Ge₄Se₉ (Pca2₁, #29), (1 0 1) slab / r²SCAN+rVV10 / γ_surf 0.38 J/m²